At the r2SCAN level, PbCu₂La₂ (space group Cmmm, no. 65) shows an atomic volume of 24.9 A^3/atom.